## amorphous 1:1:2 indium-gallium-zinc oxide, O atom (bonded to 1 In, 1 Ga and 2 Zn; to 1 In, 1 Ga and 1 Zn without the defect; 2.67 Å from the defect) at interstitial H (charge +1; as a hydroxyl; nearest metals Zn at 2.2 Å, Zn at 2.4 Å, Zn at 2.5 Å, Ga at 2.5 Å and In at 2.7 Å)
r²SCAN results
remark: not checked against measurements; a learned potential made the glass; without the cell's charged background, about 0.2 eV higher per unit of positive charge; with the core hole its sign may differ
initial-state oxygen 1s core-electron binding energy minus its mean value in the film without defects: 0.30 eV
initial-state ΔBE(O 1s) vs. the same atom without the defect: 0.31 eV

## amorphous InGaZnO4 (cooled at 270 K/ps), O atom (bonded to 3 Ga; 3.02 Å from the defect) at an O vacancy (charge 0; the missing O was bonded to 1 Ga and 2 Zn; nearest metals Ga at 1.5 Å, Zn at 1.7 Å, Zn at 1.9 Å, Ga at 2.7 Å and Ga at 2.7 Å)
r²SCAN results
remark: not checked against measurements; a learned potential made the glass; includes a lasting rearrangement of the glass; with the core hole its sign may differ
initial-state oxygen 1s core-electron binding energy minus its mean value in the film without defects: -0.53 eV
initial-state ΔBE(O 1s) vs. the same atom without the defect: 0.00 eV